Relaxed structures from a DFT study of interstitial C near the interface of SiO2 on 4H-SiC(1-100)

They can include metastable forms and reference structures, such as a clean host or a free molecule. Learned potentials proposed many of the starting structures, and made any amorphous part.

A periodic cell (C81H4O69Si112, charge -2), relaxed in r2SCAN:
266
Lattice="12.3112 0 0 0 10.0772 0 -0.1149 0.7693 25.09" pbc="T T T"
Si 10.9 5.059 0
C 7.737 7.022 0.038
Si 4.557 5.241 0.168
C 10.8 6.931 0.232
C 1.518 7.158 0.247
C 4.63 7.161 0.151
H 3.058 10.008 0.179
Si 1.495 5.266 0.327
C 9.23 4.346 0.376
Si 9.212 2.646 1.031
C 6.097 4.535 1.01
Si 6.226 7.735 1.033
Si 6.128 2.672 1.116
Si 3.046 2.756 1.129
C 12.295 4.504 1.148
Si 3.084 7.74 1.125
Si 12.256 7.72 1.142
Si 12.295 2.626 1.153
C 3.055 4.65 1.186
C 3.063 9.608 1.203
C 6.193 9.627 1.164
C 9.208 9.552 1.201
C 12.239 9.605 1.192
Si 9.204 7.137 1.253
C 8.996 5.281 1.516
Si 1.503 0.167 2.033
Si 4.623 0.18 2.018
C 1.539 2.062 2.028
C 4.576 2.079 2.003
C 7.679 2.11 2.036
C 10.738 2.087 2.048
Si 10.691 0.145 2.07
Si 7.729 0.159 2.062
Si 6.205 5.205 2.841
Si 3.069 5.235 2.945
Si 12.244 5.191 2.925
C 3.073 7.124 2.921
C 6.189 7.109 2.857
C 12.273 7.093 2.931
Si 9.186 5.288 3.206
C 9.224 7.173 3.166
Si 1.522 2.704 3.806
Si 4.594 2.711 3.788
Si 7.678 2.708 3.817
Si 10.744 2.702 3.819
C 1.512 4.594 3.83
C 4.622 4.6 3.798
Si 1.515 7.731 3.803
Si 4.632 7.735 3.772
C 1.513 9.621 3.824
C 4.611 9.627 3.81
C 7.626 4.569 3.942
C 10.772 4.574 3.921
Si 7.673 7.775 3.857
Si 10.768 7.771 3.88
C 10.765 9.648 3.872
C 7.668 9.655 3.864
Si -0.013 0.194 4.718
Si 3.062 0.176 4.687
Si 6.133 0.197 4.706
Si 9.217 0.187 4.731
C -0.013 2.084 4.715
C 3.059 2.077 4.699
C 6.123 2.081 4.696
C 9.215 2.078 4.73
Si 1.512 5.22 5.608
Si 4.606 5.221 5.576
C 1.519 7.116 5.61
C 4.61 7.12 5.582
C 7.658 7.123 5.646
Si 7.639 5.225 5.656
Si 10.772 5.226 5.651
C 10.777 7.121 5.662
Si -0.022 2.709 6.483
Si 3.053 2.705 6.465
Si 6.131 2.708 6.458
Si 9.218 2.714 6.491
C -0.013 4.595 6.545
C 3.062 4.595 6.499
C 6.104 4.592 6.524
C 9.216 4.603 6.529
Si -0.012 7.746 6.52
Si 3.068 7.738 6.474
Si 6.134 7.749 6.494
Si 9.217 7.744 6.503
C -0.015 9.635 6.511
C 3.056 9.629 6.485
C 6.134 9.637 6.496
C 9.222 9.634 6.518
C 4.594 2.078 7.341
C 1.51 2.08 7.37
C 7.671 2.084 7.367
C 10.761 2.092 7.41
Si 1.519 10.264 7.375
Si 4.595 10.262 7.356
Si 7.678 10.267 7.372
Si 10.761 10.269 7.395
Si -0.031 5.229 8.305
Si 3.062 5.223 8.283
Si 6.116 5.228 8.264
Si 9.216 5.233 8.287
C -0.021 7.123 8.318
C 3.068 7.119 8.281
C 6.142 7.121 8.277
C 9.218 7.126 8.297
Si 1.498 2.701 9.132
Si 4.598 2.708 9.087
Si 7.669 2.713 9.127
C 7.658 4.601 9.128
C 4.6 9.62 9.137
Si 10.759 2.718 9.19
C 1.505 4.59 9.177
C 4.606 4.596 9.2
C 10.738 4.61 9.24
Si 1.526 7.747 9.166
Si 4.623 7.736 9.155
Si 7.68 7.753 9.164
Si 10.74 7.753 9.195
C 1.512 9.633 9.169
C 7.685 9.639 9.159
C 10.764 9.643 9.188
C 3.06 2.051 9.932
C 6.115 2.075 9.976
C 9.202 2.086 10.037
Si 3.068 10.232 10.016
Si 6.134 10.268 10.002
C -0.006 2.102 10.121
Si -0.016 10.275 10.085
Si 9.222 10.279 10.051
Si 1.496 5.24 10.932
Si 7.652 5.24 10.866
Si 4.648 5.223 10.999
Si 10.725 5.263 11.036
C 1.529 7.131 10.954
C 4.665 7.118 10.951
C 7.685 7.139 10.958
C 10.72 7.156 11.015
Si 3.042 2.705 11.623
Si 6.073 2.682 11.724
Si 9.214 2.693 11.804
C 3.039 4.592 11.774
C 9.126 4.57 11.802
Si 3.116 7.702 11.795
Si -0.022 7.768 11.824
Si 6.176 7.805 11.842
C 3.08 9.574 11.809
C 6.142 9.68 11.778
C 9.225 9.699 11.849
Si -0.009 2.76 11.931
C 6.21 4.555 11.884
C -0.035 4.655 11.945
Si 9.182 7.822 11.886
C -0.015 9.631 11.889
C 4.521 2.095 12.61
C 7.608 2.121 12.648
C 1.616 2.056 12.658
C 10.741 2.094 12.725
Si 1.569 10.231 12.685
Si 4.596 10.281 12.665
Si 7.654 10.332 12.682
Si 10.766 10.299 12.79
O 8.7 4.944 13.18
O 3.286 6.931 13.255
O -0.06 7.11 13.332
Si 7.154 4.449 13.543
Si 2.993 5.34 13.471
O 6.382 7.496 13.476
O 8.98 7.567 13.523
Si 0.091 5.509 13.623
H 10.674 2.48 13.752
O 7.312 2.835 13.907
O 2.124 2.521 13.966
Si 3.768 2.778 14.138
H 4.628 9.827 14.072
O 1.567 5.253 14.221
O 1.705 9.729 14.219
O 7.614 9.723 14.202
Si 7.657 8.092 14.342
O 4.006 4.406 14.351
O 10.825 9.838 14.366
O 11.383 5.081 14.8
O 6.647 5.12 14.893
O 4.197 2.089 15.512
O 2.786 7.767 15.733
Si 1.748 9.018 15.66
O 7.643 7.805 15.934
Si 11.181 9.422 15.892
O 0.229 8.531 15.971
Si 11.309 4.692 16.366
Si 6.09 5.184 16.405
O 10.988 3.107 16.469
O 5.055 6.435 16.463
O 9.948 8.676 16.585
O 2.262 10.134 16.729
O 11.498 0.627 16.803
Si 3.963 7.55 16.84
Si 4.171 2.861 16.935
O 5.459 3.81 16.986
O 10.086 5.484 17.04
O 2.926 3.881 17.094
O 4.593 9.052 17.116
O 0.416 4.942 17.151
Si 8.501 8.363 17.233
O 7.384 5.304 17.315
Si 11.675 2.045 17.482
O 0.918 2.434 17.701
Si 3.546 10.176 17.729
Si 1.505 3.94 17.849
O 7.763 9.659 17.918
O 4.135 1.597 17.956
Si 8.791 5.558 18.015
O 3.194 7.124 18.204
O 8.687 7.168 18.344
O 11.022 2.155 18.942
O 8.938 4.371 19.119
O 3.09 9.617 19.179
O 1.782 4.329 19.385
Si 3.28 8.039 19.549
Si 8.011 10.232 19.459
O 9.59 9.817 19.556
O 7.885 1.815 19.712
O 4.787 7.846 20.066
Si 8.538 3.27 20.287
O 11.682 8.162 20.339
O 6.974 9.377 20.412
O 2.055 7.599 20.471
Si 11.245 2.164 20.554
Si 10.635 9.369 20.717
Si 1.185 4.335 20.896
O 0.173 3.079 21.023
O 6.927 6.721 21.034
Si 6.085 8.106 20.999
O 11.493 10.715 21.042
O 9.865 2.803 21.095
O 0.368 5.734 21.06
Si 0.583 7.345 21.093
O 7.698 4.203 21.329
O 9.58 8.933 21.835
O 2.424 4.124 21.943
Si 7.66 5.679 22.072
O 9.121 6.396 22.359
O 5.453 8.314 22.458
O 0.607 7.896 22.588
Si 9.276 7.897 23.019
O 2.947 8.918 23.101
Si 2.752 4.484 23.501
O 6.939 5.554 23.498
Si 4.489 8.886 23.611
O 4.09 5.397 23.74
H 11.308 5.59 23.724
Si 1.426 8.768 23.666
O 0.81 10.288 23.695
O 4.975 10.45 23.735
O 7.641 0.795 23.841
O 7.892 8.318 23.771
O 10.527 0.743 23.864
O 1.482 5.408 23.906
O 10.561 8.181 23.955
Si 9.085 0.997 24.618
Si 11.982 0.992 24.566
Si 6.196 1.065 24.555
O 2.866 3.232 24.565
O 9.113 2.613 24.716
O 5.977 2.678 24.734
O -0.095 2.616 24.759
Si 7.478 5.894 25.08

A periodic cell (C81H4O69Si112, charge -1, net moment 1 μB), relaxed in r2SCAN:
266
Lattice="12.3112 0 0 0 10.0772 0 -0.1149 0.7693 25.09" pbc="T T T"
Si 7.655 5.14 0.038
Si 4.572 5.242 0.148
C 4.636 7.168 0.141
C 7.764 7.048 0.23
C 1.535 7.187 0.238
H 3.074 10.028 0.182
Si 1.549 5.288 0.316
C 10.806 7.108 0.345
C 6.085 4.545 1.004
Si 6.115 2.68 1.139
Si 3.053 2.775 1.128
C 0.027 4.548 1.136
Si 6.189 7.739 1.065
Si 3.098 7.755 1.124
Si 12.302 2.67 1.152
C 3.077 4.667 1.181
Si 9.245 7.703 1.209
Si 0.015 7.798 1.167
C 3.073 9.626 1.204
C 6.186 9.623 1.168
C 9.219 9.617 1.199
C 12.274 9.665 1.199
Si 9.158 2.665 1.305
C 8.982 4.465 1.31
Si 1.529 0.207 2.043
Si 4.622 0.192 2.027
C 1.544 2.097 2.032
C 4.569 2.086 2.014
Si 7.679 0.149 2.105
Si 10.748 0.18 2.101
C 7.615 2.025 2.115
C 10.767 2.075 2.086
Si 6.158 5.187 2.836
Si 3.077 5.239 2.941
Si 9.208 5.195 2.945
Si 12.283 5.205 2.914
C -0.008 7.108 2.925
C 3.08 7.13 2.917
C 6.169 7.093 2.864
C 9.232 7.093 2.974
Si 1.531 2.709 3.813
Si 4.593 2.701 3.799
Si 7.662 2.69 3.846
Si 10.766 2.705 3.842
C 1.525 4.598 3.828
C 4.617 4.589 3.801
C 7.662 4.573 3.834
C 10.768 4.589 3.848
Si 1.534 7.741 3.812
Si 4.63 7.734 3.783
Si 7.685 7.711 3.819
Si 10.768 7.725 3.836
C 1.524 9.631 3.823
C 4.618 9.626 3.812
C 7.687 9.597 3.867
C 10.761 9.614 3.863
Si -0.008 0.181 4.723
Si 3.069 0.177 4.698
Si 6.144 0.173 4.715
Si 9.223 0.17 4.736
C -0.006 2.076 4.721
C 3.061 2.075 4.704
C 6.123 2.065 4.713
C 9.221 2.068 4.729
Si 1.52 5.22 5.605
Si 4.611 5.215 5.576
Si 7.671 5.208 5.596
Si 10.765 5.217 5.607
C 1.528 7.116 5.605
C 4.615 7.113 5.579
C 7.683 7.101 5.605
C 10.768 7.109 5.619
Si -0.016 2.702 6.489
Si 3.058 2.699 6.472
Si 6.136 2.694 6.469
Si 9.226 2.698 6.495
C -0.018 4.591 6.515
C 3.068 4.589 6.494
C 6.131 4.581 6.483
C 9.224 4.587 6.496
Si -0.013 7.737 6.503
Si 3.075 7.733 6.479
Si 6.15 7.733 6.477
Si 9.224 7.732 6.492
C -0.012 9.625 6.504
C 3.063 9.623 6.484
C 6.146 9.621 6.492
C 9.229 9.622 6.513
C 4.599 2.07 7.341
C 1.514 2.073 7.368
C 7.679 2.072 7.366
C 10.767 2.082 7.406
Si 1.524 10.256 7.377
Si 4.604 10.252 7.358
Si 7.686 10.255 7.375
Si 10.767 10.259 7.397
Si 6.133 5.217 8.242
Si -0.031 5.22 8.289
Si 3.067 5.216 8.28
Si 9.222 5.221 8.268
C -0.022 7.114 8.296
C 3.074 7.111 8.275
C 6.156 7.109 8.255
C 9.225 7.114 8.277
Si 1.502 2.693 9.133
Si 4.605 2.699 9.088
Si 7.676 2.702 9.129
C 7.668 4.589 9.111
Si 4.633 7.726 9.146
C 4.609 9.61 9.13
Si 10.765 2.709 9.191
C 1.506 4.583 9.161
C 4.618 4.588 9.179
C 10.742 4.6 9.223
Si 1.527 7.738 9.158
Si 7.688 7.742 9.156
Si 10.744 7.743 9.187
C 1.516 9.625 9.162
C 7.692 9.627 9.154
C 10.769 9.632 9.182
C 3.065 2.042 9.927
C 6.121 2.065 9.972
C 9.209 2.075 10.033
Si 3.073 10.222 10.013
Si 6.14 10.258 10.001
C -0.002 2.093 10.117
Si -0.012 10.266 10.085
Si 9.228 10.269 10.051
Si 1.496 5.231 10.924
Si 7.657 5.23 10.854
C 1.53 7.122 10.942
C 4.673 7.109 10.938
C 7.691 7.129 10.946
Si 4.657 5.215 10.988
Si 10.728 5.254 11.026
C 10.723 7.146 11.002
Si 3.047 2.696 11.62
Si 6.077 2.672 11.723
Si 9.219 2.684 11.803
C 3.044 4.584 11.757
C 9.13 4.56 11.79
Si 3.12 7.693 11.783
Si -0.02 7.759 11.817
Si 6.183 7.797 11.836
C 3.084 9.565 11.801
C 6.147 9.671 11.772
C 9.23 9.69 11.844
Si -0.005 2.751 11.931
C 6.215 4.546 11.87
C -0.034 4.646 11.936
Si 9.186 7.813 11.881
C -0.012 9.622 11.883
C 4.525 2.086 12.606
C 7.613 2.113 12.643
C 1.62 2.047 12.652
C 10.745 2.085 12.723
Si 1.573 10.221 12.68
Si 4.6 10.272 12.661
Si 7.658 10.325 12.68
Si 10.77 10.289 12.791
O 8.703 4.94 13.165
O 3.291 6.922 13.24
O 12.247 7.1 13.323
Si 7.157 4.445 13.537
Si 2.996 5.332 13.461
O 6.389 7.488 13.467
O 8.982 7.558 13.517
Si 0.087 5.5 13.622
H 10.679 2.472 13.75
O 7.316 2.831 13.899
O 2.127 2.513 13.959
Si 3.769 2.77 14.137
H 4.631 9.815 14.067
O 1.569 5.244 14.207
O 1.708 9.715 14.211
O 7.617 9.715 14.196
O 4.007 4.399 14.339
Si 7.661 8.085 14.34
O 10.826 9.828 14.365
O 11.383 5.074 14.803
O 6.644 5.117 14.881
O 4.194 2.084 15.512
O 2.79 7.76 15.727
Si 1.75 9.01 15.656
O 7.646 7.806 15.933
Si 11.182 9.417 15.896
O 0.231 8.525 15.969
Si 11.31 4.689 16.374
Si 6.092 5.176 16.398
O 10.986 3.105 16.484
O 5.057 6.426 16.463
O 9.948 8.677 16.594
O 2.268 10.131 16.718
O 11.504 0.626 16.8
Si 3.963 7.54 16.838
Si 4.174 2.854 16.938
O 5.462 3.803 16.978
O 2.929 3.873 17.111
O 0.423 4.94 17.146
O 10.093 5.479 17.063
O 4.595 9.04 17.121
Si 8.498 8.365 17.237
O 7.393 5.294 17.298
Si 11.673 2.038 17.492
O 0.912 2.434 17.722
Si 3.548 10.17 17.724
Si 1.503 3.939 17.855
O 7.766 9.665 17.925
O 4.144 1.587 17.955
Si 8.786 5.556 18.022
O 3.186 7.115 18.199
O 8.673 7.167 18.347
O 11.014 2.128 18.953
O 8.908 4.38 19.145
O 3.079 9.614 19.171
O 1.763 4.343 19.393
Si 3.248 8.035 19.54
Si 7.984 10.233 19.471
O 9.551 9.802 19.615
O 7.864 1.817 19.742
O 4.737 7.83 20.103
Si 8.522 3.276 20.311
O 2.002 7.611 20.443
O 11.611 8.142 20.403
O 6.939 9.364 20.407
Si 11.234 2.155 20.563
Si 10.589 9.37 20.782
Si 1.175 4.33 20.904
O 0.162 3.074 21.035
Si 6.058 8.093 20.995
O 9.857 2.804 21.107
O 0.364 5.731 21.111
O 6.882 6.7 21.057
Si 0.553 7.346 21.104
O 11.467 10.712 21.081
O 7.704 4.205 21.386
O 2.425 4.104 21.943
O 9.547 8.986 21.941
Si 7.654 5.693 22.101
O 9.105 6.456 22.317
O 5.475 8.327 22.475
O 0.616 7.934 22.59
Si 9.255 7.898 23.089
O 2.959 8.966 23.104
Si 2.783 4.474 23.486
O 6.95 5.602 23.556
Si 4.502 8.906 23.605
O 4.123 5.383 23.727
H 11.677 6.094 23.72
Si 1.436 8.808 23.655
O 0.795 10.322 23.696
O 5.002 10.467 23.734
O 7.673 0.89 23.864
O 10.515 0.912 23.902
O 1.538 5.422 23.904
O 7.898 8.284 23.924
O 10.536 8.267 24.035
Si 6.2 1.089 24.566
Si 12.005 1.06 24.571
Si 9.085 1.19 24.633
O 2.885 3.233 24.571
O -0.066 2.679 24.759
O 5.973 2.694 24.757
O 9.052 2.8 24.888
C 9.33 5.522 25.005
Si 11.009 6.065 25.022

A periodic cell (C81H4O69Si112, charge -1, net moment 1 μB), relaxed in r2SCAN:
266
Lattice="12.3112 0 0 0 10.0772 0 -0.1149 0.7693 25.09" pbc="T T T"
C 4.611 7.18 0.144
Si 10.823 5.1 0.219
Si 4.505 5.26 0.17
C 7.687 7.108 0.19
C 1.516 7.158 0.242
H 3.054 10.019 0.187
Si 1.499 5.26 0.335
C 10.76 6.994 0.364
C 6.078 4.568 0.992
Si 6.141 2.69 1.121
Si 3.054 2.767 1.135
Si 3.071 7.748 1.128
Si 6.152 7.791 1.059
Si 0.025 2.639 1.187
C 0.065 4.509 1.201
C 3.059 4.658 1.195
Si 9.211 7.673 1.197
Si 12.293 7.723 1.173
C 3.069 9.616 1.209
C 9.215 9.593 1.201
C 12.27 9.599 1.207
C 6.176 9.662 1.169
Si 9.278 2.632 1.311
C 9.453 4.422 1.33
Si 4.615 0.205 2.028
C 4.59 2.099 2.006
Si 10.762 0.127 2.117
Si 1.524 0.172 2.054
Si 7.689 0.166 2.094
C 10.821 1.998 2.132
C 1.57 2.059 2.054
C 7.662 2.063 2.076
Si 6.161 5.211 2.833
Si -0.003 5.166 2.947
C -0.004 7.074 2.946
C 3.079 7.121 2.922
C 6.169 7.11 2.85
Si 3.075 5.231 2.953
Si 9.255 5.178 2.959
C 9.23 7.075 2.971
Si 1.547 2.689 3.829
Si 4.606 2.701 3.797
Si 7.681 2.696 3.831
C 4.63 4.591 3.797
C 7.67 4.582 3.813
Si 1.532 7.723 3.823
Si 4.627 7.737 3.782
Si 7.69 7.714 3.813
Si 10.772 7.698 3.844
C 1.528 9.611 3.836
C 4.621 9.628 3.811
Si 10.785 2.674 3.862
C 1.547 4.578 3.863
C 10.783 4.557 3.879
C 7.691 9.604 3.857
C 10.765 9.582 3.88
Si -0.003 0.161 4.733
Si 3.075 0.169 4.703
Si 6.15 0.173 4.711
Si 9.229 0.16 4.738
C 0.012 2.056 4.742
C 3.081 2.066 4.712
C 6.141 2.066 4.702
C 9.227 2.058 4.732
Si 1.534 5.207 5.625
Si 4.621 5.212 5.578
Si 7.679 5.209 5.588
Si 10.774 5.199 5.624
C 1.534 7.103 5.617
C 4.621 7.11 5.578
C 7.687 7.102 5.6
C 10.771 7.09 5.628
Si -0.004 2.69 6.501
Si 3.072 2.692 6.478
Si 6.149 2.691 6.465
Si 9.231 2.69 6.498
C -0.008 4.578 6.53
C 3.084 4.582 6.505
C 6.143 4.578 6.481
C 9.225 4.579 6.5
Si -0.009 7.724 6.51
Si 3.081 7.727 6.484
Si 6.156 7.731 6.477
Si 9.23 7.725 6.495
C -0.006 9.612 6.514
C 3.071 9.616 6.489
C 6.153 9.619 6.49
C 9.233 9.614 6.515
C 4.614 2.065 7.342
C 1.528 2.065 7.376
C 7.686 2.066 7.369
C 10.773 2.074 7.411
Si 1.531 10.248 7.381
Si 4.612 10.247 7.36
Si 7.692 10.25 7.377
Si 10.771 10.251 7.4
Si 6.142 5.213 8.242
Si -0.024 5.213 8.298
Si 3.079 5.211 8.288
Si 9.226 5.215 8.272
C -0.017 7.106 8.304
C 3.082 7.106 8.28
C 6.163 7.106 8.255
C 9.229 7.108 8.28
Si 1.512 2.688 9.138
Si 4.616 2.695 9.09
Si 7.683 2.698 9.132
C 7.674 4.585 9.116
Si 4.641 7.722 9.148
C 4.617 9.606 9.132
Si 10.771 2.703 9.194
C 1.516 4.578 9.167
C 4.629 4.584 9.184
C 10.746 4.595 9.227
Si 1.534 7.732 9.162
Si 7.694 7.738 9.158
Si 10.749 7.737 9.191
C 1.523 9.619 9.166
C 7.698 9.623 9.156
C 10.773 9.627 9.184
C 3.076 2.039 9.93
C 6.13 2.062 9.977
C 9.214 2.072 10.037
Si 3.082 10.219 10.014
Si 6.147 10.255 10.004
C 0.006 2.089 10.118
Si -0.006 10.261 10.084
Si 9.234 10.265 10.053
Si 1.505 5.228 10.928
Si 7.663 5.228 10.859
C 1.537 7.119 10.946
C 4.68 7.107 10.941
C 7.696 7.126 10.949
Si 4.665 5.213 10.992
Si 10.734 5.251 11.03
C 10.727 7.143 11.006
Si 3.057 2.695 11.623
Si 6.085 2.671 11.727
Si 9.225 2.683 11.807
C 3.053 4.582 11.761
C 9.135 4.559 11.796
Si 3.127 7.692 11.786
Si -0.014 7.756 11.819
Si 6.189 7.795 11.838
C 3.092 9.563 11.8
C 6.153 9.67 11.775
C 9.235 9.688 11.846
Si 0.002 2.75 11.931
C 6.222 4.545 11.876
C -0.027 4.644 11.936
Si 9.191 7.811 11.885
C -0.008 9.62 11.88
C 4.533 2.085 12.611
C 7.62 2.113 12.648
C 1.628 2.046 12.653
C 10.753 2.084 12.723
Si 1.578 10.22 12.672
Si 4.606 10.271 12.664
Si 7.664 10.325 12.681
Si 10.777 10.289 12.788
O 8.708 4.939 13.171
O 3.298 6.923 13.244
O -0.057 7.099 13.325
Si 7.162 4.445 13.544
Si 3.003 5.332 13.463
O 6.394 7.487 13.47
O 8.987 7.559 13.52
Si 0.095 5.498 13.62
H 10.687 2.469 13.75
O 7.322 2.83 13.905
O 2.135 2.506 13.961
Si 3.777 2.77 14.141
H 4.635 9.813 14.07
O 1.575 5.242 14.208
O 1.703 9.706 14.197
O 7.623 9.717 14.197
O 4.014 4.4 14.342
Si 7.665 8.087 14.341
O 10.833 9.832 14.361
O 11.388 5.066 14.794
O 6.646 5.116 14.89
O 4.205 2.096 15.521
Si 1.748 9.023 15.649
O 2.788 7.775 15.732
O 7.645 7.816 15.935
Si 11.184 9.433 15.894
O 0.232 8.541 15.976
Si 11.302 4.702 16.369
Si 6.087 5.194 16.404
O 10.963 3.124 16.499
O 5.056 6.449 16.461
O 9.948 8.697 16.589
O 2.267 10.168 16.682
O 11.496 0.646 16.795
Si 3.96 7.558 16.845
Si 4.166 2.872 16.944
O 5.448 3.828 16.995
O 10.084 5.514 17.031
O 2.91 3.88 17.106
O 0.41 4.954 17.148
O 4.58 9.061 17.137
Si 8.499 8.389 17.232
O 7.384 5.318 17.31
Si 11.651 2.053 17.501
O 0.89 2.448 17.737
Si 3.523 10.196 17.715
Si 1.489 3.951 17.859
O 7.771 9.694 17.913
O 4.129 1.606 17.963
Si 8.79 5.589 18.006
O 3.184 7.124 18.204
O 8.68 7.195 18.342
O 10.981 2.127 18.958
O 8.936 4.417 19.128
O 2.999 9.638 19.142
O 1.754 4.353 19.396
Si 3.202 8.07 19.529
Si 7.97 10.281 19.452
O 9.52 9.825 19.649
O 7.851 1.865 19.693
O 4.688 7.929 20.111
Si 8.505 3.314 20.275
O 1.974 7.616 20.433
O 11.606 8.17 20.393
O 6.895 9.46 20.392
Si 11.196 2.173 20.569
Si 10.575 9.382 20.796
Si 1.144 4.342 20.9
O 6.883 6.793 20.895
O 0.129 3.088 21.026
Si 6.032 8.174 20.96
O 11.433 0.659 21.101
O 9.817 2.833 21.104
O 0.325 5.738 21.084
Si 0.528 7.349 21.097
O 7.634 4.253 21.306
O 2.385 4.118 21.95
Si 7.578 5.764 21.957
O 9.577 8.946 21.968
O 9.038 6.433 22.291
O 5.498 8.343 22.472
O 0.606 7.901 22.595
Si 9.297 7.839 23.102
O 2.951 8.942 23.097
O 6.719 5.785 23.338
Si 2.715 4.481 23.5
Si 4.494 8.908 23.595
Si 1.426 8.774 23.659
O 0.803 10.294 23.702
O 5 10.47 23.733
O 4.044 5.411 23.751
O 10.526 0.834 23.908
O 7.678 0.917 23.876
O 1.45 5.401 23.917
O 7.958 8.339 23.923
H 11.251 5.524 23.962
O 10.606 8.096 24.031
Si 12.01 1.016 24.589
Si 6.197 1.107 24.559
Si 9.106 1.166 24.636
O 2.863 3.236 24.576
O 5.977 2.719 24.733
O -0.06 2.63 24.796
O 9.156 2.776 24.89
Si 7.236 6.025 24.888
C 8.905 5.552 25.03
